{"formula": "orthorhombic Co2Ni3Cu2Al7", "sg": "Amm2", "xc": "EAM (force field)", "volume [Å³/atom]": 13}
{"formula": "orthorhombic Ce3UB3C5", "sg": "Pmm2", "xc": "SevenNet-0 (machine-learned potential)", "volume [Å³/atom]": 13}
{"formula": "monoclinic Pb2RuBiO6", "sg": "P2_1/c", "xc": "DFT-PBEsol", "remark": "not the ground state", "volume [Å³/atom]": 14}
{"formula": "Co2WSi2", "sg": "Fmmm", "xc": "r²SCAN+rVV10", "volume [Å³/atom]": 12}